rVV10 run on AsP3Te6 in Cm finished: shear modulus (VRH average) = 17.81 GPa, E_VRH = 44.19 GPa, maximum zone-centre vibrational frequency of the computational cell = 267.8 1/cm, energy relative to the composition-weighted average of As2Te3 and P2Te3 in their C2/m forms = 2.952 meV per atom, ν_VRH = 0.241